Cu2ThP2 in No. 164, (11-20) surface plane, 7.9 Å film by DFT (r2SCAN) => electron affinity 3.14 eV
NiIr3 in No. 123, (110) surface plane, 3.8 Å film by vdW-DF-cx => work function 5.41 eV
CuHfP2 in P4/nmm by WC => lowest optical phonon at the zone centre (negative if imaginary) 67.62 cm⁻¹
In2AuNiPd in No. 156 by HISS => volume 17.8 Å³ per atom
Sr2Ni4Mg5Zn in Cmmm by DFT (r2SCAN) => elastic Debye temperature 322.2 K
CuSc3 in No. 62, Zn substitutional on Cu (Zn_Cu), 1 in 8 by WC (remark: doubtful: it includes the strain energy of another functional's geometry) => substitution energy -0.20 eV
Mo5Ta3 in No. 139, (100) surface plane, 6.7 Å film by hybrid DFT (HSE06) => work function 4.73 eV
Ba6CaMg in I4/mmm, (100) surface, 6.4 Å film by hybrid DFT (HSE06) (remark: doubtful: it includes the strain energy of another functional's geometry) => surface energy 0.29 J/m²
ordered Cs0.5Na2Li0.5Bi in No. 156 by B1WC => theoretical band gap 0.34 eV
AlPt3Ca2Si4 in No. 21 by SG4 => density of states within about 0.4 eV of the Fermi level 0.356 states/eV per atom
NbLaO4 in No. 88 by SevenNet-l3i5 (machine-learned potential) (remark: doubtful: the cell is unstable against strain in DFT) => bulk modulus 106 GPa [measured: NbLaO4 (C2/c): bulk modulus 111 GPa]
SnGe6S3Te4 in Cm, neutral S vacancy (next to 3 Ge), 28-atom cell, from the pure elements by hybrid DFT (HSE06) (remark: doubtful: it includes the strain energy of another functional's geometry) => defect formation energy 1.46 eV
Pt2MgCa2 in No. 71, (100) surface plane, 4.3 Å film by DFT (r2SCAN) => work function 3.26 eV
PtNbGe in No. 187, (11-20) surface plane, 6.5 Å film by hybrid DFT (HSE06) (remark: doubtful: it includes the strain energy of another functional's geometry) => surface energy 1.79 J/m²
Al4PtNi7 in No. 6 by EAM (force field) (remark: doubtful: it relaxed to a cell whose proportions differ from the given one's by over 8%) => volume 12.8 Å³ per atom
ZnCd2Se3 in No. 36, (110) surface plane, 12.3 Å film by DFT (r2SCAN) => electron affinity 4.17 eV
Ca2LaAg2Ge2, (11-20) film, about 11 Å thick (on the ordered crystal's own axes), with Cu for the outermost Ag by HSEsol => work function 3.19 eV
Ru6Al5P in C2/m by DFT (r2SCAN) => density of states within about 0.4 eV of the Fermi level 0.549 states/eV per atom
Pt2Zn3Sn2 in P63/mmc, In substituting for Zn (9-fold site), 1 in 18 by rMS-RPBEl (remark: doubtful: it includes the strain energy of another functional's geometry) => substitution energy 0.45 eV
Sc4Si3 in I-43d by MS0 => density of states within about 0.4 eV of the Fermi level 0.441 states/eV per atom
alpha-quartz GeO2 in P3121, Fe substituting for Ge, 1 in 9 by hybrid DFT (HSE06) => lattice constant a 5.079 Å, lattice constant c 5.742 Å, mean distance from the doped site to its 4 nearest neighbours 1.762 Å, change in volume per atom 1.601 %
Ga4BNP4 in No. 8, (010) surface plane, 5.4 Å film by hybrid DFT (HSE06) => surface energy 0.78 J/m²
ordered Mg0.5Zn0.5SnO2 in No. 6, N substitutional on O (N_O) (site 1 of 4), 1 in 16 by DFT (LDA) (remark: doubtful: the moment doesn't fit the electron count, so bands are partly filled on this k-mesh) => net spin moment of the cell 0.801 μB, largest spin moment on one atom 0.149 μB
ordered ScZr0.5Ti1.5NbC4 in No. 12 by HSE12s+SOC (remark: doubtful: it includes the strain energy of another functional's geometry) => energy of mixing from ScZr2NbC4 and ScTi2NbC4 in the Imma structure 31.12 meV/atom
GaLiS2 in No. 122 by DFT (r2SCAN) => onset of strong absorption (10 per μm) 4.235 eV, reflectance at 589 nm 15.87 %, refractive index at 589 nm 2.325, extinction coefficient at 589 nm 0.000, refractive index at 193 nm 2.604, extinction coefficient at 193 nm 1.588
ordered Mg1.5Cd0.5SnO4 in No. 12, neutral vacancy on the Sn sublattice (V_Sn), 28-atom cell, from the pure elements by DFT (r2SCAN) => defect formation energy 10.51 eV
CuNb2C MAX phase, (11-20) surface plane, 7.8 Å film by hybrid DFT (HSE06) => work function 3.18 eV
ordered Ga0.4Al0.6P0.2As0.8 in No. 160, (11-20) surface plane, 6.0 Å film by hybrid DFT (HSE06) => theoretical band gap 0.95 eV
LuTaO4 in C2/m, (001) surface, 13.4 Å film by MS1 => electron affinity 3.75 eV
In2Pd4SnSbBi2 in No. 8 by PET-OMat-S (machine-learned potential) => volume 23.2 Å³ per atom
Ga3Al3SbP2As3 in Cm by vdW-DF2 => energy of formation -0.48 eV per atom
MgScNi in P4/mmm, (110) surface, 4.5 Å film by DFT (LDA) => density of states within about 0.2 eV of the Fermi level 0.817 states/eV per atom